First-principles data

wurtzite BeO [P6₃mc, no. 186], Hf at the Be position, q = +2, defect density 1×10²⁰ cm⁻³, RTA at 300 K, without phonon-carrier scattering / HSE06 (partly with r2SCAN force constants) + T-matrix and Boltzmann transport (remark: the same calculation in r2SCAN missed its lab check on dopants that give free carriers; the defect's scattering is probably a little low; rough, as a distortion around the defect is nearly unstable) / frequency at which the cumulative κL reaches 50% of its total 11 THz / phonon mean free path (MFP) at which cumulative κ reaches 50% of the total 34 nm
3C-SiC, Ta interstitial, q = +3, defect density 1×10²⁰ cm⁻³, RTA at 300 K, without phonon-carrier scattering / HSE06 (partly with r2SCAN force constants) + T-matrix and Boltzmann transport (remark: the same calculation in r2SCAN missed its lab check on dopants that give free carriers; the defect's scattering is probably a little low; may not be converged in the phonon mesh; from a small supercell, whose images affect the defect strongly; rough, as a distortion around the defect is nearly unstable) / frequency at which the cumulative κL reaches 50% of its total 2.1 THz / phonon mean free path (MFP) at which cumulative κ reaches 50% of the total 290 nm
beta-Si₃N₄ [P6₃/m, no. 176], C at the Si position, charge state -2, off-center C, free-carrier scattering neglected, defect concentration 1×10²⁰ cm⁻³, 300 K, RTA / r2SCAN + T-matrix and Boltzmann transport (remark: this method missed its lab check on dopants that give free carriers; the defect's scattering is probably a little low; this method makes the pure crystal's conductivity far too high) / frequency at which the cumulative κL reaches 50% of its total 3.4 THz / phonon mean free path (MFP) at which cumulative κ reaches 50% of the total 420 nm
cubic BAs, Cr interstitial, neutral defects, 1 × 10²⁰ cm⁻³, 300 K, RTA / r2SCAN + T-matrix and Boltzmann transport (remark: this method missed its lab check) / frequency at which the cumulative κL reaches 50% of its total 1.8 THz / phonon mean free path (MFP) at which cumulative κ reaches 50% of the total 1100 nm
wurtzite ZnO, V_O, q = +2, defect density 1×10²⁰ cm⁻³, RTA at 300 K, without phonon-carrier scattering / PBEsol (partly with r2SCAN force constants) + T-matrix and Boltzmann transport (remark: the same calculation in r2SCAN missed its lab check on dopants that give free carriers; the defect's scattering is probably a little low; a lower structure may have been missed; this charge state may not be the stable one) / frequency at which the cumulative κL reaches 50% of its total 1.7 THz / phonon mean free path (MFP) at which cumulative κ reaches 50% of the total 85 nm
wurtzite AlN [P63mc], Zr on Al's site, charge +1, no free-carrier scattering, 1e20 defects/cm³, 300 K, relaxation-time approximation / HSE06 (partly with r2SCAN force constants) + T-matrix and Boltzmann transport (remark: the same calculation in r2SCAN missed its lab check on dopants that give free carriers; the defect's scattering is probably a little low) / frequency at which the cumulative κL reaches 50% of its total 5.0 THz / phonon mean free path (MFP) at which cumulative κ reaches 50% of the total 99 nm
bixbyite In2O3 [Ia-3], Cr on In's site, C2-symmetric In site, charge +1, 2 unpaired electrons, no free-carrier scattering, 1e20 defects/cm³, 300 K, relaxation-time approximation / HSE06 (partly with r2SCAN force constants) + T-matrix and Boltzmann transport (remark: the same calculation in r2SCAN missed its lab check on dopants that give free carriers; the defect's scattering is probably a little low; leaves out scattering by the defect's spin or reorientation) / frequency at which the cumulative κL reaches 50% of its total 1.5 THz / phonon mean free path (MFP) at which cumulative κ reaches 50% of the total 120 nm
zinc-blende BP [F4̄3m, no. 216], As interstitial, q = -1, defect density 1×10²⁰ cm⁻³, RTA at 300 K, without phonon-carrier scattering / r2SCAN + T-matrix and Boltzmann transport (remark: this method missed its lab check on dopants that give free carriers) / frequency at which the cumulative κL reaches 50% of its total 2.7 THz / phonon mean free path (MFP) at which cumulative κ reaches 50% of the total 540 nm
diamond-cubic Ge [Fd3̄m, no. 227], substitutional Te, q = +2, defect density 1×10²⁰ cm⁻³, RTA at 300 K, without phonon-carrier scattering / r2SCAN + T-matrix and Boltzmann transport (remark: this method missed its lab check on dopants that give free carriers) / frequency at which the cumulative κL reaches 50% of its total 1.1 THz / phonon mean free path (MFP) at which cumulative κ reaches 50% of the total 640 nm
zinc-blende InP [F-43m], 300 K, relaxation-time approximation / PBEsol (partly with r2SCAN force constants) + Boltzmann transport (3- and 4-phonon and isotope scattering) / frequency at which the cumulative κL reaches 10% of its total 0.49 THz / frequency at which the cumulative κL reaches 50% of its total 1.4 THz / frequency at which the cumulative κL reaches 90% of its total 2.5 THz
baddeleyite (ZrO₂), T = 300 K, BTE-RTA / HSE06 (partly with r2SCAN force constants) + Boltzmann transport (3- and 4-phonon and isotope scattering) (remark: the host's anharmonic force constants fit less well than usual) / frequency at which the cumulative κL reaches 10% of its total 0.92 THz / frequency at which the cumulative κL reaches 50% of its total 2.8 THz / frequency at which the cumulative κL reaches 90% of its total 8.1 THz
alpha-Al₂O₃, C interstitial, q = +4, defect density 1×10²⁰ cm⁻³, RTA at 300 K, without phonon-carrier scattering / PBEsol (partly with r2SCAN force constants) + T-matrix and Boltzmann transport (remark: the same calculation in r2SCAN missed its lab check on dopants that give free carriers; the defect's scattering is probably a little low) / frequency at which the cumulative κL reaches 50% of its total 3.8 THz / phonon mean free path (MFP) at which cumulative κ reaches 50% of the total 73 nm
C [Fd3̄m, no. 227], substitutional Nb, within the relaxation time approximation at 300 K, 1 × 10^20 defects per cm^3, each with charge -1 and 2 unpaired electrons, no scattering by free carriers / HSE06 (partly with r2SCAN force constants) + T-matrix and Boltzmann transport (remark: the same calculation in r2SCAN missed its lab check on dopants that give free carriers; leaves out scattering by the defect's spin or reorientation; from a small supercell, whose images affect the defect strongly) / frequency at which the cumulative κL reaches 50% of its total 10 THz / phonon mean free path (MFP) at which cumulative κ reaches 50% of the total 200 nm
rutile SnO₂, V_O, neutral defects, 1 × 10²⁰ cm⁻³, 300 K, RTA / r2SCAN + T-matrix and Boltzmann transport (remark: this method missed its lab check; a lower structure may have been missed; this charge state may not be the stable one) / frequency at which the cumulative κL reaches 50% of its total 3.2 THz / phonon mean free path (MFP) at which cumulative κ reaches 50% of the total 31 nm
rutile GeO₂, Ga at the Ge position, q = -1, defect density 1×10²⁰ cm⁻³, RTA at 300 K, without phonon-carrier scattering / HSE06 (partly with r2SCAN force constants) + T-matrix and Boltzmann transport (remark: the same calculation in r2SCAN missed its lab check on dopants that give free carriers; the defect's scattering is probably a little low) / frequency at which the cumulative κL reaches 50% of its total 3.9 THz / phonon mean free path (MFP) at which cumulative κ reaches 50% of the total 73 nm
monoclinic Ga₂O₃, C at the Ga position, tetrahedral Ga site, charge +1, C relaxed off the site, no free-carrier scattering, 1e20 defects/cm³, 300 K, relaxation-time approximation / r2SCAN + T-matrix and Boltzmann transport (remark: this method missed its lab check on dopants that give free carriers; the defect's scattering is probably a little low) / frequency at which the cumulative κL reaches 50% of its total 2.0 THz / phonon mean free path (MFP) at which cumulative κ reaches 50% of the total 84 nm
diamond cubic Si [Fd-3m], interstitial Ti, charge +1, 3 unpaired electrons, no free-carrier scattering, 1e20 defects/cm³, 300 K, relaxation-time approximation / r2SCAN + T-matrix and Boltzmann transport (remark: this method missed its lab check on dopants that give free carriers; leaves out scattering by the defect's spin or reorientation) / frequency at which the cumulative κL reaches 50% of its total 1.7 THz / phonon mean free path (MFP) at which cumulative κ reaches 50% of the total 1100 nm
w-InN, Sb at the In position, q = +2, defect density 1×10²⁰ cm⁻³, RTA at 300 K, without phonon-carrier scattering / r2SCAN + T-matrix and Boltzmann transport (remark: this method missed its lab check on dopants that give free carriers; the defect's scattering is probably a little low) / frequency at which the cumulative κL reaches 50% of its total 1.9 THz / phonon mean free path (MFP) at which cumulative κ reaches 50% of the total 290 nm
ZB InAs, F interstitial, q = -1, defect density 1×10²⁰ cm⁻³, RTA at 300 K, without phonon-carrier scattering / r2SCAN + T-matrix and Boltzmann transport (remark: this method missed its lab check on dopants that give free carriers; the defect's scattering is probably a little low; the host's gap nearly or wholly closes in this functional) / frequency at which the cumulative κL reaches 50% of its total 0.97 THz / phonon mean free path (MFP) at which cumulative κ reaches 50% of the total 400 nm
monoclinic HfO₂, Ta at the Hf position, q = +1, defect density 1×10²⁰ cm⁻³, RTA at 300 K, without phonon-carrier scattering / r2SCAN + T-matrix and Boltzmann transport (remark: this method missed its lab check on dopants that give free carriers; the defect's scattering is probably a little low; the change in the bonds probably reaches beyond the atoms calculated; the host's anharmonic force constants fit less well than usual) / frequency at which the cumulative κL reaches 50% of its total 2.3 THz / phonon mean free path (MFP) at which cumulative κ reaches 50% of the total 41 nm
zinc-blende GaAs, Sn at the As position, q = -1, defect density 1×10²⁰ cm⁻³, RTA at 300 K, without phonon-carrier scattering / PBEsol (partly with r2SCAN force constants) + T-matrix and Boltzmann transport (remark: the same calculation in r2SCAN missed its lab check on dopants that give free carriers; the defect's scattering is probably a little low) / frequency at which the cumulative κL reaches 50% of its total 1.4 THz / phonon mean free path (MFP) at which cumulative κ reaches 50% of the total 220 nm
BN [F4̄3m, no. 216], Cu interstitial, q = +1, defect density 1×10²⁰ cm⁻³, RTA at 300 K, without phonon-carrier scattering / HSE06 (partly with r2SCAN force constants) + T-matrix and Boltzmann transport (remark: the same calculation in r2SCAN missed its lab check on dopants that give free carriers; the defect's scattering is probably a little low; may not be converged in the phonon mesh; from a small supercell, whose images affect the defect strongly) / frequency at which the cumulative κL reaches 50% of its total 11 THz / phonon mean free path (MFP) at which cumulative κ reaches 50% of the total 77 nm
zinc-blende AlP [F4̄3m, no. 216], F at the P position, charge state +2, off-center F, free-carrier scattering neglected, defect concentration 1×10²⁰ cm⁻³, 300 K, RTA / HSE06 (partly with r2SCAN force constants) + T-matrix and Boltzmann transport (remark: the same calculation in r2SCAN missed its lab check on dopants that give free carriers; the defect's scattering is probably a little low) / frequency at which the cumulative κL reaches 50% of its total 2.0 THz / phonon mean free path (MFP) at which cumulative κ reaches 50% of the total 290 nm
ZnInGaO4 [R3m], P on O's site, ordered model, (3 Ga + 1 Zn)-coordinated O site, charge +1, P relaxed off the site, no free-carrier scattering, 1e20 defects/cm³, 300 K, relaxation-time approximation / HSE06 (partly with r2SCAN force constants) + T-matrix and Boltzmann transport (remark: the same calculation in r2SCAN missed its lab check on dopants that give free carriers; the defect's scattering is probably a little low; the real, disordered material conducts heat much less well) / frequency at which the cumulative κL reaches 50% of its total 1.3 THz / phonon mean free path (MFP) at which cumulative κ reaches 50% of the total 260 nm